[PET-OMat-S (machine-learned potential)] Ca₃MgZn₂N₂Bi₂ (Pm) (remark: doubtful: it relaxed to a cell whose proportions differ from the given one's by over 8%): shear modulus (Hill average) = 18.37 GPa, Young's modulus (Hill average) = 47.89 GPa, Poisson's ratio (Hill average) = 0.304, longitudinal speed of sound in a polycrystal = 3.456 km/s, transverse speed of sound in a polycrystal = 1.835 km/s, elastic Debye temperature = 218.0 K
[PET-MAD-S 1.6 (machine-learned potential)] MgSn₂As₂ (R-3m): shear modulus (Hill average) = 26.36 GPa, Young's modulus (Hill average) = 65.83 GPa, elastic constant C11 = 91.05 GPa, elastic constant C12 = 28.44 GPa, elastic constant C13 = 26.85 GPa, elastic constant C33 = 56.81 GPa
[MACE-MPA-0 (machine-learned potential)] Ba4TeSI2 (Imma): shear modulus (Hill average) = 13.04 GPa, Young's modulus (Hill average) = 33.54 GPa, highest zone-centre vibration of the computed cell = 151.3 cm⁻¹, energy relative to the P2/m order = 10.67 meV/atom, Poisson's ratio (Hill average) = 0.286, longitudinal speed of sound in a polycrystal = 2.985 km/s
[r²SCAN] BaSrHgSn (F-43m): shear modulus (Hill average) = 21.10 GPa, Young's modulus (Hill average) = 51.54 GPa, elastic constant C11 = 58.92 GPa, elastic constant C12 = 16.72 GPa, elastic constant C44 = 21.11 GPa
[rVV10] SnTe₂ (Pa-3), started as pyrite: shear modulus (Hill average) = 3.84 GPa, Young's modulus (Hill average) = 11.05 GPa, elastic constant C11 = 37.76 GPa, elastic constant C12 = 27.69 GPa, elastic constant C44 = 3.19 GPa, Poisson's ratio (Hill average) = 0.441
[r²SCAN] MgAl2PbO6 (R3): shear modulus (Hill average) = 108.1 GPa, Young's modulus (Hill average) = 271.8 GPa, elastic constant C11 = 375.9 GPa, elastic constant C12 = 144.5 GPa, elastic constant C13 = 93.22 GPa
[r2SCAN+D3(BJ)] GaSCl (R3m), on the lattice of AlSCl: shear modulus (Hill average) = 16.90 GPa, Young's modulus (Hill average) = 43.12 GPa, elastic constant C11 = 99.56 GPa, elastic constant C12 = 29.70 GPa, elastic constant C13 = 8.37 GPa
[GGA-PBEsol] NiMoF6 (R-3): shear modulus (Hill average) = 26.78 GPa, Young's modulus (Hill average) = 62.72 GPa, elastic constant C11 = 56.42 GPa, elastic constant C12 = -0.42 GPa, elastic constant C13 = 29.94 GPa, elastic constant C33 = 89.28 GPa
[PET-OMAD-S (machine-learned potential)] ordered Sr₀.₂₅Ca₀.₇₅Cu (P3m1): shear modulus (Hill average) = 13.21 GPa, Young's modulus (Hill average) = 34.35 GPa, elastic constant C11 = 63.34 GPa, elastic constant C12 = 27.66 GPa, elastic constant C13 = 13.53 GPa, elastic constant C33 = 36.37 GPa
[SevenNet-0 (machine-learned potential)] Ir5Ni7 (P3m1): shear modulus (Hill average) = 71.65 GPa, Young's modulus (Hill average) = 197.2 GPa, elastic constant C11 = 396.1 GPa, elastic constant C12 = 261.4 GPa, elastic constant C13 = 175.8 GPa, elastic constant C33 = 376.2 GPa
[SevenNet-l3i5 (machine-learned potential)] Cr₆SnP (Pm-3): shear modulus (Hill average) = 83.02 GPa, Young's modulus (Hill average) = 225.8 GPa, elastic constant C11 = 409.4 GPa, elastic constant C12 = 197.1 GPa, elastic constant C44 = 70.38 GPa, Poisson's ratio (Hill average) = 0.360
[PET-OMat-S (machine-learned potential)] AcLaTl₂Te₃Se (P1): shear modulus (Hill average) = 14.69 GPa, Young's modulus (Hill average) = 36.87 GPa, highest zone-centre vibration of the computed cell = 130.3 cm⁻¹, energy relative to the Pm order = -2.914 meV/atom, Poisson's ratio (Hill average) = 0.255, longitudinal speed of sound in a polycrystal = 2.590 km/s
[SevenNet-l3i5 (machine-learned potential)] Cs3KO8 (C2): shear modulus (Hill average) = 6.13 GPa, Young's modulus (Hill average) = 16.16 GPa, Poisson's ratio (Hill average) = 0.317, longitudinal speed of sound in a polycrystal = 2.619 km/s, transverse speed of sound in a polycrystal = 1.355 km/s, elastic Debye temperature = 157.8 K
[PET-OMat-S (machine-learned potential)] KGe₆ (Cmcm): shear modulus (Hill average) = 19.39 GPa, Young's modulus (Hill average) = 50.25 GPa, Poisson's ratio (Hill average) = 0.296, longitudinal speed of sound in a polycrystal = 3.819 km/s, transverse speed of sound in a polycrystal = 2.056 km/s, elastic Debye temperature = 235.1 K
[PET-OMat-S (machine-learned potential)] Ba₂CoPtN (P4/mmm) (remark: not the ground state): shear modulus (Hill average) = 29.35 GPa, Young's modulus (Hill average) = 76.72 GPa, elastic constant C11 = 110.2 GPa, elastic constant C12 = 35.22 GPa, elastic constant C13 = 24.07 GPa, elastic constant C33 = 233.8 GPa
[MACE-MPA-0 (machine-learned potential)] Ag₃Cd₂SbO₆ (C2/m): shear modulus (Hill average) = 24.14 GPa, Young's modulus (Hill average) = 66.32 GPa, Poisson's ratio (Hill average) = 0.374, longitudinal speed of sound in a polycrystal = 4.232 km/s, transverse speed of sound in a polycrystal = 1.900 km/s, elastic Debye temperature = 254.0 K
[PET-OMat-S (machine-learned potential)] InAlBSb3 (Cc): shear modulus (Hill average) = 29.42 GPa, Young's modulus (Hill average) = 74.59 GPa, highest zone-centre vibration of the computed cell = 522.8 cm⁻¹, energy relative to the Cm order with 71% unlike pairs = 1.544 meV/atom, Poisson's ratio (Hill average) = 0.268, Vickers hardness (empirical estimate) = 4.443 GPa
[PET-OMAD-S (machine-learned potential)] La3Cd2Sn4 (C2/m): shear modulus (Hill average) = 22.37 GPa, Young's modulus (Hill average) = 58.84 GPa, Poisson's ratio (Hill average) = 0.315, longitudinal speed of sound in a polycrystal = 3.371 km/s, transverse speed of sound in a polycrystal = 1.752 km/s, elastic Debye temperature = 191.6 K
[BLYP] CdInSbS (R3m): shear modulus (Hill average) = 17.76 GPa, Young's modulus (Hill average) = 46.20 GPa, elastic constant C11 = 65.22 GPa, elastic constant C12 = 26.57 GPa, elastic constant C13 = 23.03 GPa, elastic constant C33 = 72.13 GPa
[MACE-MPA-0 (machine-learned potential)] PbTeO₃ (P2₁/c): shear modulus (Hill average) = 12.50 GPa, Young's modulus (Hill average) = 30.75 GPa, Poisson's ratio (Hill average) = 0.231, longitudinal speed of sound in a polycrystal = 2.336 km/s, transverse speed of sound in a polycrystal = 1.382 km/s, elastic Debye temperature = 169.5 K
[PET-OMat-S (machine-learned potential)] HfTaMn₂ (I4₁/amd): shear modulus (Hill average) = 70.11 GPa, Young's modulus (Hill average) = 186.6 GPa, highest zone-centre vibration of the computed cell = 254.3 cm⁻¹, energy relative to the P4/mmm order = 4.402 meV/atom, Poisson's ratio (Hill average) = 0.331, longitudinal speed of sound in a polycrystal = 4.621 km/s
[PET-OMAD-S (machine-learned potential)] BaZnHgGa₂ (Imm2): shear modulus (Hill average) = 23.40 GPa, Young's modulus (Hill average) = 60.53 GPa, Poisson's ratio (Hill average) = 0.294, longitudinal speed of sound in a polycrystal = 3.183 km/s, transverse speed of sound in a polycrystal = 1.720 km/s, elastic Debye temperature = 201.6 K
[PET-MAD-S 1.6 (machine-learned potential)] Sr₂Ir₂Al₇Cd (P2/m): shear modulus (Hill average) = 44.21 GPa, Young's modulus (Hill average) = 108.9 GPa, Poisson's ratio (Hill average) = 0.231, longitudinal speed of sound in a polycrystal = 4.676 km/s, transverse speed of sound in a polycrystal = 2.766 km/s, elastic Debye temperature = 332.7 K
[MACE-MPA-0 (machine-learned potential)] SrMg2P2O8 (P-3): shear modulus (Hill average) = 28.01 GPa, Young's modulus (Hill average) = 74.31 GPa, elastic constant C11 = 115.0 GPa, elastic constant C12 = 52.01 GPa, elastic constant C13 = 49.78 GPa, elastic constant C33 = 109.4 GPa